Relaxed structures from a DFT study of these cases:
- bis(acetylacetonato)dicarbonylruthenium adsorbed on wurtzite CoO(0001) with 5.7 bridging OH per nm² (a model of cobalt's native oxide)
- the reaction Ru(acac)2(CO)2 → RuC12H14O6* (in which the surface's O-H bond parts; Ru(acac)2(CO)2 = bis(acetylacetonato)dicarbonylruthenium) on wurtzite CoO(0001) with 5.7 bridging OH per nm² (a model of cobalt's native oxide)
- the reaction Ru(acac)2(CO)2 → Ru(acac)(CO)2* + acac* (Ru(acac)2(CO)2 = bis(acetylacetonato)dicarbonylruthenium) on wurtzite CoO(0001) with 5.7 bridging OH per nm² (a model of cobalt's native oxide)

They can include metastable forms and reference structures, such as a clean host or a free molecule. Learned potentials proposed many of the starting structures, and made any amorphous part.

A slab (C12Co48H30O62Ru), relaxed in r2SCAN+rVV10 with the first 40 atoms held:
153
Lattice="12.7368 0 0 -6.3684 11.0304 0 0 0 32.5" pbc="T T F"
H 1.754 0.906 6.001
H 8.122 0.905 6.001
H 0.161 3.662 6
H 6.529 3.664 6.001
H -1.429 6.42 6.001
H 4.937 6.42 6.001
H -3.023 9.176 6.001
H 3.343 9.178 6.001
O 1.616 0.842 6.953
O 7.983 0.842 6.953
O 4.662 0.851 7.036
O 11.029 0.853 7.035
O 0.023 3.598 6.952
O 3.07 3.609 7.035
O 6.391 3.6 6.953
O 9.437 3.61 7.036
O -1.568 6.356 6.953
O 1.477 6.366 7.036
O 4.799 6.357 6.953
O 7.845 6.368 7.035
O -3.161 9.113 6.953
O -0.115 9.124 7.035
O 3.206 9.114 6.953
O 6.253 9.126 7.036
Co -0.131 1.685 7.573
Co 6.238 1.686 7.574
Co -1.722 4.443 7.574
Co 4.645 4.444 7.574
Co -3.314 7.199 7.574
Co 3.053 7.201 7.574
Co -4.906 9.958 7.574
Co 1.46 9.959 7.574
Co 3.228 1.888 7.74
Co 9.595 1.89 7.74
Co 1.635 4.645 7.739
Co 8.002 4.647 7.74
Co 0.044 7.403 7.741
Co 6.411 7.405 7.74
Co -1.55 10.16 7.74
Co 4.818 10.162 7.739
O 6.329 1.813 9.519
O -0.051 1.862 9.529
O -1.675 4.632 9.514
O 4.76 4.597 9.501
O 3.141 7.35 9.516
O -3.273 7.394 9.511
O 1.539 10.095 9.523
O -4.869 10.151 9.516
O 3.225 1.813 9.711
O 9.584 1.879 9.705
O 1.607 4.587 9.691
O 7.983 4.632 9.701
O 0.028 7.338 9.7
O 6.393 7.387 9.691
O -1.544 10.083 9.704
O 4.766 10.169 9.695
Co 7.948 0.918 10.134
Co -0.083 3.714 10.139
Co 6.353 3.668 10.13
Co 4.754 6.444 10.122
Co -1.675 6.477 10.127
Co -3.261 9.239 10.107
Co 1.532 0.947 10.186
Co 3.148 9.195 10.151
Co 3.223 3.685 10.32
Co 4.817 0.89 10.385
Co 11.157 0.967 10.435
Co 9.555 3.716 10.428
Co 1.62 6.428 10.366
Co 7.959 6.467 10.419
Co 0.036 9.166 10.404
Co 6.336 9.227 10.373
O 6.332 3.553 12.041
O 4.759 6.348 12.033
O -1.762 6.555 12.042
O -3.323 9.32 12.029
O 7.967 0.835 12.053
O 1.552 0.948 12.138
O -0.156 3.772 12.064
O 3.158 9.104 12.069
O 3.243 3.672 12.289
O 6.278 9.178 12.331
O 4.858 0.768 12.399
O 11.191 0.96 12.415
O 9.543 3.7 12.399
O 1.656 6.378 12.363
O 7.94 6.447 12.388
O 0.077 9.062 12.418
Co 3.216 1.763 12.779
Co 6.467 1.799 12.792
Co 0.048 1.987 12.804
Co 1.534 4.502 12.834
Co 4.87 4.588 12.772
Co -1.641 4.762 12.848
Co 3.287 7.331 12.787
Co -3.251 7.518 12.8
Co 1.677 10.104 12.786
Co -4.885 10.155 12.782
Co -0.075 7.143 12.905
Co -1.638 9.899 12.865
Co 7.802 4.528 13.047
Co 6.22 7.287 13.047
Co 9.445 1.801 13.068
Co 4.632 10.071 13.058
O 7.778 2.635 14.113
O 6.193 5.377 14.106
O 4.622 8.144 14.126
O 3.022 10.938 14.112
O 1.098 3.101 14.189
O -0.717 5.828 14.237
O -2.356 8.617 14.272
O 2.892 1.896 14.725
H -3.578 9.684 14.841
O -4.36 10.291 14.766
H -0.209 5.406 14.948
H -1.81 8.128 14.898
H 2.32 0.169 14.97
C 2.08 2.841 15.046
H 6.022 5.171 15.032
H 2.327 8.148 15.02
H 7.608 2.635 15.06
H 0.591 7.874 15.149
H 4.568 7.988 15.073
H 2.941 10.875 15.067
H 10.556 3.474 15.271
C 1.509 8.009 15.734
O 1.998 5.717 15.879
C 10.581 3.215 16.338
H 1.399 8.906 16.342
H 9.941 2.351 16.512
O 5.096 3.823 16.525
O 0.043 3.977 16.622
C 1.736 6.77 16.563
C -0.728 2.974 16.746
Ru 2.125 3.823 16.738
C 3.938 3.803 16.668
H 10.185 4.081 16.874
C -0.355 1.711 17.218
H 11.595 0.973 17.304
H -4.96 10.298 17.514
C 0.91 1.325 17.697
O 1.984 2.001 17.658
C 1.619 6.895 17.945
H 1.41 7.89 18.314
C -5.308 10.982 18.294
O 1.894 4.656 18.688
H 6.489 10.6 18.688
C 1.695 5.875 18.918
H -4.554 11.005 19.079
C 1.505 6.244 20.366
H 1.416 7.317 20.521
H 0.606 5.75 20.739
H 2.344 5.856 20.946

A slab (C12Co48H30O62Ru, net moment 1.1 μB), relaxed in r2SCAN+rVV10 with the first 40 atoms held:
153
Lattice="12.7368 0 0 -6.3684 11.0304 0 0 0 32.5" pbc="T T F"
H 1.754 0.906 6.001
H 8.122 0.905 6.001
H 0.161 3.662 6
H 6.529 3.664 6.001
H -1.429 6.42 6.001
H 4.937 6.42 6.001
H -3.023 9.176 6.001
H 3.343 9.178 6.001
O 1.616 0.842 6.953
O 7.983 0.842 6.953
O 4.662 0.851 7.036
O 11.029 0.853 7.035
O 0.023 3.598 6.952
O 3.07 3.609 7.035
O 6.391 3.6 6.953
O 9.437 3.61 7.036
O -1.568 6.356 6.953
O 1.477 6.366 7.036
O 4.799 6.357 6.953
O 7.845 6.368 7.035
O -3.161 9.113 6.953
O -0.115 9.124 7.035
O 3.206 9.114 6.953
O 6.253 9.126 7.036
Co -0.131 1.685 7.573
Co 6.238 1.686 7.574
Co -1.722 4.443 7.574
Co 4.645 4.444 7.574
Co -3.314 7.199 7.574
Co 3.053 7.201 7.574
Co -4.906 9.958 7.574
Co 1.46 9.959 7.574
Co 3.228 1.888 7.74
Co 9.595 1.89 7.74
Co 1.635 4.645 7.739
Co 8.002 4.647 7.74
Co 0.044 7.403 7.741
Co 6.411 7.405 7.74
Co -1.55 10.16 7.74
Co 4.818 10.162 7.739
O 6.352 1.775 9.508
O -0.058 1.875 9.514
O 4.759 4.539 9.514
O -1.661 4.651 9.511
O 3.152 7.286 9.519
O -3.269 7.41 9.527
O -4.812 10.131 9.523
O 1.59 10.052 9.497
O 3.244 1.803 9.701
O 9.552 1.916 9.692
O 1.654 4.562 9.699
O 7.942 4.678 9.691
O 0.023 7.275 9.694
O 6.349 7.416 9.691
O -1.587 10.054 9.708
O 4.742 10.196 9.683
Co 1.541 0.948 10.141
Co 7.961 0.869 10.109
Co 6.363 3.627 10.132
Co -0.063 3.732 10.109
Co 3.177 9.131 10.119
Co 4.765 6.381 10.152
Co -1.698 6.488 10.209
Co 0.036 9.131 10.317
Co -3.268 9.209 10.286
Co 6.346 9.272 10.347
Co 4.828 0.869 10.379
Co 11.136 1.007 10.393
Co 3.237 3.642 10.398
Co 9.535 3.769 10.372
Co 1.613 6.397 10.418
Co 7.944 6.524 10.418
O 8.067 0.678 11.997
O 6.446 3.415 12.016
O -0.136 3.788 12.011
O 4.864 6.198 12.047
O 3.27 8.939 11.997
O 1.477 1.002 12.053
O -1.795 6.561 12.103
O -3.313 9.231 12.219
O 0.222 9.062 12.252
O 6.27 9.386 12.286
O 4.914 0.774 12.375
O 11.105 1.07 12.383
O 3.33 3.557 12.387
O 9.503 3.811 12.352
O 1.673 6.312 12.404
O 7.912 6.587 12.383
Co 6.587 1.679 12.837
Co 0.01 2.026 12.82
Co 7.799 4.68 12.847
Co -1.6 4.788 12.816
Co 3.351 7.196 12.823
Co -1.533 9.884 12.767
Co 1.81 9.969 12.798
Co 4.601 10.177 12.844
Co 3.195 1.647 12.859
Co 9.387 1.915 12.855
Co 1.58 4.407 12.861
Co 5.004 4.46 12.87
Co 6.213 7.467 12.912
Co -4.819 10.312 12.986
Co -0.071 7.213 13.066
Co -3.181 7.486 13.212
O -1.536 8.369 14.04
O 7.968 1.92 14.237
O 0.989 3.06 14.207
O 6.406 4.665 14.234
O -0.547 5.637 14.242
O 4.702 7.592 14.192
O 3.156 10.281 14.211
O 2.558 0.466 14.302
O 7.61 8.789 14.485
H 0.016 5.033 14.742
C -4.283 7.918 14.656
H 9.366 0.026 14.763
H 1.584 2.542 14.762
H 7.878 2.675 14.83
H 4.596 8.337 14.795
H 3.125 0.06 14.966
H 6.422 5.291 14.979
H -1.574 8.256 15.012
O 9.627 4.222 15.402
C 9.338 5.313 15.671
H 4.449 5.724 16.157
Ru -3.908 6.95 16.321
O 6.859 6.372 16.403
H 0.636 7.284 16.366
O -1.978 7.63 16.507
C 5.92 7.072 16.918
H 0.86 0.185 16.974
C 4.608 6.35 17.034
H 0.227 8.868 17.01
H 3.773 7.039 17.145
C 0.228 7.801 17.24
O -4.371 8.767 17.211
C 6.022 8.384 17.382
C -1.18 7.328 17.459
C 7.187 9.162 17.464
H 5.104 8.848 17.718
H 4.646 5.701 17.914
C -5.661 10.603 17.869
H 0.867 7.615 18.101
O 8.895 6.231 18.309
H 6.105 10.846 18.296
C -1.509 6.631 18.618
H -4.867 10.853 18.573
C -2.785 6.172 18.999
H -0.708 6.475 19.327
H 9.445 4.517 20.235
C -2.951 5.547 20.358
H -2.033 5.556 20.94
H 9.002 6.079 20.9

A slab (C12Co48H30O62Ru), relaxed in r2SCAN+rVV10 with the first 40 atoms held:
153
Lattice="12.7368 0 0 -6.3684 11.0304 0 0 0 32.5" pbc="T T F"
H 1.754 0.906 6.001
H 8.122 0.905 6.001
H 0.161 3.662 6
H 6.529 3.664 6.001
H -1.429 6.42 6.001
H 4.937 6.42 6.001
H -3.023 9.176 6.001
H 3.343 9.178 6.001
O 1.616 0.842 6.953
O 7.983 0.842 6.953
O 4.662 0.851 7.036
O 11.029 0.853 7.035
O 0.023 3.598 6.952
O 3.07 3.609 7.035
O 6.391 3.6 6.953
O 9.437 3.61 7.036
O -1.568 6.356 6.953
O 1.477 6.366 7.036
O 4.799 6.357 6.953
O 7.845 6.368 7.035
O -3.161 9.113 6.953
O -0.115 9.124 7.035
O 3.206 9.114 6.953
O 6.253 9.126 7.036
Co -0.131 1.685 7.573
Co 6.238 1.686 7.574
Co -1.722 4.443 7.574
Co 4.645 4.444 7.574
Co -3.314 7.199 7.574
Co 3.053 7.201 7.574
Co -4.906 9.958 7.574
Co 1.46 9.959 7.574
Co 3.228 1.888 7.74
Co 9.595 1.89 7.74
Co 1.635 4.645 7.739
Co 8.002 4.647 7.74
Co 0.044 7.403 7.741
Co 6.411 7.405 7.74
Co -1.55 10.16 7.74
Co 4.818 10.162 7.739
O -0.051 1.831 9.516
O 6.314 1.82 9.513
O -1.636 4.595 9.515
O 4.724 4.597 9.513
O 3.13 7.347 9.518
O -3.235 7.351 9.518
O -4.827 10.104 9.518
O 1.54 10.103 9.515
O 3.213 1.86 9.702
O 9.581 1.861 9.7
O 1.62 4.62 9.702
O 7.997 4.627 9.697
O 0.027 7.376 9.703
O 6.398 7.38 9.703
O -1.566 10.133 9.704
O 4.807 10.136 9.701
Co 1.559 0.924 10.125
Co 7.93 0.922 10.125
Co -0.031 3.679 10.126
Co 6.342 3.679 10.081
Co -1.626 6.443 10.129
Co 4.744 6.446 10.125
Co -3.218 9.199 10.135
Co 3.153 9.2 10.118
Co 4.784 0.936 10.418
Co 11.155 0.941 10.41
Co 3.196 3.697 10.402
Co 9.569 3.698 10.399
Co 1.6 6.454 10.409
Co 7.972 6.46 10.412
Co 0.011 9.213 10.409
Co 6.379 9.214 10.414
O 7.918 0.844 12.043
O 1.548 0.855 12.046
O -0.043 3.605 12.049
O 6.335 3.599 11.995
O 4.74 6.376 12.048
O 3.146 9.133 12.04
O -1.64 6.376 12.054
O -3.233 9.129 12.059
O 4.768 0.91 12.398
O 11.136 0.909 12.391
O 3.19 3.671 12.382
O 9.559 3.667 12.373
O 1.582 6.42 12.394
O 7.945 6.424 12.393
O -0.007 9.175 12.388
O 6.359 9.18 12.395
Co 6.415 1.843 12.74
Co -1.544 4.596 12.742
Co 4.85 4.584 12.705
Co 3.226 7.358 12.731
Co 0.044 1.828 12.763
Co -3.147 7.351 12.758
Co -4.739 10.113 12.759
Co 1.637 10.102 12.754
Co 3.053 1.774 13.029
Co 9.409 1.774 13.033
Co 1.459 4.516 13.019
Co 7.815 4.51 12.998
Co -0.136 7.288 13.038
Co 4.637 10.048 13.036
Co 6.231 7.286 13.05
Co -1.729 10.035 13.05
O 1.414 2.633 14.091
O 7.781 2.631 14.063
O -0.19 5.389 14.115
O 6.195 5.351 14.101
O -1.779 8.143 14.116
O 4.581 8.149 14.099
O -3.39 10.914 14.108
O 2.993 10.904 14.104
H 3.695 5.617 14.905
H 7.685 2.752 15.016
H 5.955 5.064 14.99
H 1.388 2.589 15.05
H -0.386 5.343 15.054
H -1.89 8.128 15.069
H 4.466 8.118 15.051
H -3.495 10.87 15.062
H 2.845 10.883 15.052
O 5.901 0.108 15.368
H 8.412 5.591 15.52
H 2.036 5.466 15.556
C 3.098 5.419 15.799
H 9.503 4.292 15.989
C 5.796 1.01 16.071
O 4.728 3.805 16.283
C 3.498 4.112 16.41
C 8.843 5.065 16.383
H 3.322 6.216 16.517
O 7.361 3.294 16.76
H -3.332 5.786 16.975
C 2.536 3.355 17.091
H 1.525 3.741 17.079
C 7.719 4.452 17.165
Ru 5.66 2.326 17.386
H 1.339 0.565 17.737
C 2.741 2.161 17.789
O 3.851 1.57 18
C 7.145 5.172 18.218
C 1.551 1.44 18.358
H 0.664 2.069 18.381
H 7.593 6.13 18.441
C 6.59 1.175 18.504
O 5.381 3.714 18.896
C 6.058 4.785 19.011
O 7.169 0.469 19.198
H 1.783 1.081 19.36
H 4.57 6.01 19.906
C 5.596 5.695 20.113
H 6.228 6.573 20.222
H 5.573 5.14 21.052

A slab (C12Co48H30O62Ru), relaxed in r2SCAN+rVV10 with the first 40 atoms held:
153
Lattice="12.7368 0 0 -6.3684 11.0304 0 0 0 32.5" pbc="T T F"
H 1.754 0.906 6.001
H 8.122 0.905 6.001
H 0.161 3.662 6
H 6.529 3.664 6.001
H -1.429 6.42 6.001
H 4.937 6.42 6.001
H -3.023 9.176 6.001
H 3.343 9.178 6.001
O 1.616 0.842 6.953
O 7.983 0.842 6.953
O 4.662 0.851 7.036
O 11.029 0.853 7.035
O 0.023 3.598 6.952
O 3.07 3.609 7.035
O 6.391 3.6 6.953
O 9.437 3.61 7.036
O -1.568 6.356 6.953
O 1.477 6.366 7.036
O 4.799 6.357 6.953
O 7.845 6.368 7.035
O -3.161 9.113 6.953
O -0.115 9.124 7.035
O 3.206 9.114 6.953
O 6.253 9.126 7.036
Co -0.131 1.685 7.573
Co 6.238 1.686 7.574
Co -1.722 4.443 7.574
Co 4.645 4.444 7.574
Co -3.314 7.199 7.574
Co 3.053 7.201 7.574
Co -4.906 9.958 7.574
Co 1.46 9.959 7.574
Co 3.228 1.888 7.74
Co 9.595 1.89 7.74
Co 1.635 4.645 7.739
Co 8.002 4.647 7.74
Co 0.044 7.403 7.741
Co 6.411 7.405 7.74
Co -1.55 10.16 7.74
Co 4.818 10.162 7.739
O 6.321 1.794 9.517
O -0.103 1.908 9.53
O 4.687 4.522 9.527
O -1.64 4.613 9.549
O -3.204 7.35 9.539
O 3.245 7.334 9.476
O 1.578 10.042 9.514
O -4.817 10.175 9.514
O 3.216 1.823 9.715
O 9.465 1.868 9.667
O 1.576 4.519 9.713
O 7.899 4.677 9.683
O 0.012 7.322 9.695
O 6.405 7.419 9.698
O -1.523 10.081 9.703
O 4.805 10.173 9.682
Co 1.499 0.994 10.145
Co 6.314 3.64 10.15
Co 4.807 6.374 10.118
Co -3.225 9.216 10.105
Co 3.199 9.165 10.128
Co 7.891 0.845 10.17
Co 1.67 6.416 10.206
Co 11.074 0.993 10.32
Co -0.095 3.698 10.316
Co 9.489 3.729 10.287
Co -1.634 6.435 10.258
Co 4.801 0.892 10.386
Co 3.172 3.648 10.448
Co 7.971 6.5 10.423
Co 0.063 9.156 10.398
Co 6.386 9.266 10.369
O 6.384 3.471 12.049
O 4.947 6.184 12.012
O 3.316 9.002 12.018
O -3.279 9.293 12.029
O 7.904 0.634 12.076
O 1.406 1.117 12.07
O 1.889 6.454 12.119
O 9.4 3.702 12.229
O -1.569 6.452 12.224
O 10.931 1.038 12.274
O -0.118 3.761 12.314
O 4.814 0.817 12.388
O 8.003 6.564 12.412
O 0.151 9.083 12.393
O 6.365 9.318 12.356
O 3.154 3.615 12.494
Co -4.759 10.304 12.738
Co 6.467 1.729 12.847
Co 0.172 7.179 12.834
Co 3.501 7.259 12.789
Co -1.572 9.938 12.846
Co 3.106 1.694 12.897
Co -0.186 1.92 12.876
Co 9.266 1.856 12.866
Co 4.911 4.456 12.869
Co -1.765 4.638 12.906
Co 1.541 4.694 12.907
Co 6.283 7.401 12.852
Co -3.089 7.531 12.851
Co 1.842 9.956 12.895
Co 4.672 10.189 12.883
Co 7.808 4.624 12.976
O 2.524 0.288 14.225
O 7.836 2.082 14.235
O 0.631 5.88 14.236
O 4.85 7.505 14.234
O -2.158 8.645 14.248
O 6.29 4.762 14.281
O 3.27 10.223 14.257
O 9.735 5.013 14.48
H 0.872 0.698 14.616
O -0.057 1.014 14.616
H 7.73 2.858 14.798
H 6.123 5.537 14.829
H 4.707 8.278 14.793
H -3.248 10.822 14.798
H -0.046 5.603 14.863
H -1.525 8.254 14.859
H 3.351 10.934 14.913
H 8.211 6.984 15.085
C -2.912 5.653 15.579
H 7.793 0.776 15.984
O -1.007 3.416 15.957
C 8.664 6.523 15.965
O 10.364 0.974 16.332
C -1.811 5.577 16.449
H 7.907 5.882 16.429
Ru -0.356 1.501 16.606
C -0.884 4.526 16.576
H -3.793 7.292 16.682
H 1.986 10.285 16.656
C 1.426 1.938 16.815
C 8.179 0.307 16.894
H 1.205 4.696 16.861
O 2.537 2.186 16.969
C 6.394 10.807 17.124
H -1.727 6.367 17.184
C 9.486 0.942 17.259
O 6.635 9.727 17.435
C 0.301 4.761 17.473
H 7.451 0.381 17.698
H 0.27 5.75 17.925
H 0.363 4.001 18.249
O -0.798 2.124 18.527
C 9.652 1.442 18.557
C 10.803 2.02 19.093
H 8.791 1.386 19.208
H -1.726 3.65 20.441
C 10.765 2.587 20.484
H 9.792 2.463 20.954
H -1.206 2.105 21.093

A slab (C12Co48H30O62Ru, net moment 2 μB), relaxed in r2SCAN+rVV10 with the first 40 atoms held:
153
Lattice="12.7368 0 0 -6.3684 11.0304 0 0 0 32.5" pbc="T T F"
H 1.754 0.906 6.001
H 8.122 0.905 6.001
H 0.161 3.662 6
H 6.529 3.664 6.001
H -1.429 6.42 6.001
H 4.937 6.42 6.001
H -3.023 9.176 6.001
H 3.343 9.178 6.001
O 1.616 0.842 6.953
O 7.983 0.842 6.953
O 4.662 0.851 7.036
O 11.029 0.853 7.035
O 0.023 3.598 6.952
O 3.07 3.609 7.035
O 6.391 3.6 6.953
O 9.437 3.61 7.036
O -1.568 6.356 6.953
O 1.477 6.366 7.036
O 4.799 6.357 6.953
O 7.845 6.368 7.035
O -3.161 9.113 6.953
O -0.115 9.124 7.035
O 3.206 9.114 6.953
O 6.253 9.126 7.036
Co -0.131 1.685 7.573
Co 6.238 1.686 7.574
Co -1.722 4.443 7.574
Co 4.645 4.444 7.574
Co -3.314 7.199 7.574
Co 3.053 7.201 7.574
Co -4.906 9.958 7.574
Co 1.46 9.959 7.574
Co 3.228 1.888 7.74
Co 9.595 1.89 7.74
Co 1.635 4.645 7.739
Co 8.002 4.647 7.74
Co 0.044 7.403 7.741
Co 6.411 7.405 7.74
Co -1.55 10.16 7.74
Co 4.818 10.162 7.739
O 6.362 1.788 9.511
O -0.065 1.89 9.512
O 4.764 4.54 9.513
O -1.668 4.66 9.512
O 3.145 7.278 9.517
O -3.27 7.403 9.525
O -4.826 10.135 9.528
O 1.599 10.059 9.495
O 3.248 1.805 9.697
O 9.56 1.904 9.694
O 1.644 4.559 9.701
O 7.952 4.675 9.692
O 0.019 7.282 9.691
O 6.331 7.431 9.696
O -1.576 10.059 9.707
O 4.794 10.183 9.698
Co 7.963 0.87 10.126
Co 1.535 0.963 10.121
Co -0.077 3.742 10.12
Co 4.753 6.381 10.131
Co 3.196 9.136 10.104
Co 6.37 3.633 10.155
Co -1.69 6.493 10.214
Co -3.265 9.212 10.233
Co 0.056 9.138 10.315
Co 4.839 0.88 10.366
Co 11.143 0.998 10.392
Co 3.237 3.645 10.389
Co 9.537 3.758 10.375
Co 1.604 6.396 10.415
Co 7.93 6.515 10.392
Co 6.368 9.268 10.422
O 8.056 0.67 12.021
O 1.474 1.041 12.032
O 6.472 3.453 12.05
O -0.171 3.817 12.02
O 4.832 6.168 12.015
O 3.305 8.933 11.997
O -1.825 6.546 12.106
O -3.312 9.253 12.164
O 9.516 3.765 12.343
O 7.864 6.628 12.341
O 0.217 9.051 12.254
O 4.93 0.794 12.363
O 11.12 1.036 12.385
O 3.31 3.562 12.379
O 1.647 6.316 12.399
O 6.353 9.331 12.418
Co -1.523 9.9 12.714
Co 3.212 1.658 12.843
Co 6.601 1.702 12.842
Co -0.001 2.044 12.803
Co 3.327 7.182 12.785
Co 1.825 9.945 12.807
Co 9.401 1.883 12.859
Co 1.557 4.415 12.857
Co 4.984 4.447 12.875
Co -1.643 4.785 12.873
Co 6.177 7.397 12.876
Co 4.627 10.148 12.876
Co -4.754 10.323 12.902
Co 7.834 4.678 12.954
Co -0.116 7.212 13.076
Co -3.266 7.498 13.122
O -1.639 8.373 13.97
O 2.56 0.438 14.236
O 0.976 3.065 14.202
O 4.686 7.501 14.157
O 3.169 10.258 14.235
O 7.981 1.954 14.259
O 6.342 4.715 14.272
O -0.549 5.65 14.254
O 9.215 5.549 14.465
H 1.585 2.545 14.74
H 9.378 0.011 14.774
H 0.048 5.083 14.756
C -3.661 6.704 14.843
H 4.595 8.219 14.797
H -0.138 0.321 14.918
H 7.874 2.706 14.853
H -1.727 8.488 14.937
H 6.321 5.372 14.981
H -3.358 11.024 14.961
H -1.068 10.953 15.75
O -5.031 9.311 15.76
C 12.534 0.048 15.978
C 6.537 9.636 16.161
H 11.534 0.271 16.343
O -2.372 8.778 16.445
H 0.532 0.676 16.489
Ru -4.062 7.603 16.504
H 4.468 5.709 16.566
O 6.824 6.701 16.659
C 5.606 8.761 16.727
H -0.051 9.933 16.747
C -0.928 10.584 16.772
C 5.76 7.371 16.862
H 4.644 9.174 17
C -2.131 9.789 17.197
C -3.218 6.179 17.296
C 4.577 6.54 17.265
H 3.654 7.116 17.285
H 5.634 0.398 17.429
O -2.707 5.272 17.786
H 4.763 6.115 18.255
C -2.861 10.173 18.316
O -4.557 8.498 18.371
H 3.86 0.017 18.846
C -3.986 9.514 18.856
H -5.663 10.116 20.019
C -4.581 10.034 20.135
H -4.165 10.994 20.432
H -4.399 9.307 20.93

A slab (C12Co48H30O62Ru), relaxed in r2SCAN+rVV10 with the first 40 atoms held:
153
Lattice="12.7368 0 0 -6.3684 11.0304 0 0 0 32.5" pbc="T T F"
H 1.754 0.906 6.001
H 8.122 0.905 6.001
H 0.161 3.662 6
H 6.529 3.664 6.001
H -1.429 6.42 6.001
H 4.937 6.42 6.001
H -3.023 9.176 6.001
H 3.343 9.178 6.001
O 1.616 0.842 6.953
O 7.983 0.842 6.953
O 4.662 0.851 7.036
O 11.029 0.853 7.035
O 0.023 3.598 6.952
O 3.07 3.609 7.035
O 6.391 3.6 6.953
O 9.437 3.61 7.036
O -1.568 6.356 6.953
O 1.477 6.366 7.036
O 4.799 6.357 6.953
O 7.845 6.368 7.035
O -3.161 9.113 6.953
O -0.115 9.124 7.035
O 3.206 9.114 6.953
O 6.253 9.126 7.036
Co -0.131 1.685 7.573
Co 6.238 1.686 7.574
Co -1.722 4.443 7.574
Co 4.645 4.444 7.574
Co -3.314 7.199 7.574
Co 3.053 7.201 7.574
Co -4.906 9.958 7.574
Co 1.46 9.959 7.574
Co 3.228 1.888 7.74
Co 9.595 1.89 7.74
Co 1.635 4.645 7.739
Co 8.002 4.647 7.74
Co 0.044 7.403 7.741
Co 6.411 7.405 7.74
Co -1.55 10.16 7.74
Co 4.818 10.162 7.739
O -0.069 1.854 9.523
O 6.353 1.856 9.501
O -1.626 4.592 9.521
O 4.716 4.583 9.519
O 3.128 7.338 9.518
O -3.249 7.358 9.514
O -4.848 10.121 9.522
O 1.534 10.098 9.517
O 3.212 1.841 9.7
O 9.569 1.88 9.692
O 1.619 4.607 9.71
O 7.996 4.636 9.701
O 0.028 7.367 9.699
O 6.381 7.386 9.706
O -1.568 10.099 9.692
O 4.798 10.125 9.697
Co 1.534 0.937 10.117
Co 7.939 0.916 10.125
Co 6.344 3.702 10.121
Co -1.636 6.448 10.122
Co 4.738 6.434 10.136
Co -3.24 9.204 10.129
Co 3.145 9.189 10.122
Co -0.036 3.689 10.187
Co 4.826 0.92 10.321
Co 11.13 0.936 10.378
Co 3.193 3.683 10.401
Co 9.571 3.713 10.41
Co 1.597 6.448 10.41
Co 7.959 6.469 10.413
Co 0.01 9.195 10.415
Co 6.368 9.217 10.431
O 7.955 0.845 12.043
O 6.329 3.631 12.038
O -1.687 6.411 12.034
O 3.139 9.125 12.042
O -3.285 9.183 12.048
O 1.512 0.955 12.06
O -0.008 3.649 12.128
O 4.714 6.342 12.056
O 4.902 0.875 12.287
O 11.082 0.894 12.347
O 3.169 3.601 12.399
O 9.547 3.685 12.382
O 7.924 6.447 12.391
O 1.564 6.46 12.393
O -0.004 9.182 12.394
O 6.36 9.21 12.416
Co -0.035 1.841 12.729
Co 6.479 1.866 12.735
Co 3.187 1.685 12.789
Co -1.565 4.64 12.775
Co 4.812 4.567 12.778
Co 3.219 7.35 12.75
Co -3.18 7.399 12.751
Co 1.642 10.104 12.763
Co -4.757 10.182 12.789
Co 9.413 1.79 13.045
Co 1.489 4.587 13.045
Co 7.823 4.556 13.04
Co 6.203 7.289 13.048
Co 4.614 10.047 13.039
Co -1.727 10.054 13.02
Co -0.173 7.313 13.068
O 3.02 0.015 14.019
O 7.792 2.672 14.098
O 6.161 5.388 14.112
O -0.32 5.524 14.083
O 4.565 8.145 14.096
O -1.849 8.223 14.089
O 2.995 10.913 14.118
O 0.398 2.03 14.767
O 1.772 3.786 14.873
H 3.062 0.175 14.978
H 5.813 0.542 14.997
H 7.632 2.62 15.043
H -0.24 5.386 15.03
H 4.445 8.053 15.044
H -1.963 8.176 15.041
H 6.032 5.28 15.058
H 2.882 10.842 15.069
H 0.287 1.212 15.306
C 1.36 2.791 15.469
H 7.218 8.971 15.614
C 5.789 0.566 16.096
H 6.78 0.852 16.447
H 5.7 9.324 16.417
H -0.818 10.59 16.442
O 3.531 1.063 16.51
C 4.722 1.525 16.546
C 6.753 9.094 16.599
O 0.891 0.339 16.684
H 4.447 5.863 16.848
C 5.078 2.815 16.932
H 6.131 3.063 16.892
Ru 1.848 2.072 17.242
H 6.836 8.164 17.157
C -5.344 10.254 17.305
C 4.216 3.827 17.401
O 2.978 3.727 17.632
C 4.787 5.198 17.649
H 5.876 5.198 17.674
C 0.329 2.839 17.908
O -0.65 3.32 18.296
C -4.687 10.058 18.514
H 4.398 5.599 18.585
H -4.699 9.045 18.893
O 2.532 1.2 19.061
C -4.01 11.01 19.318
C -3.441 10.539 20.63
H -3.392 9.455 20.706
H -2.449 10.97 20.769
H -4.071 10.917 21.439
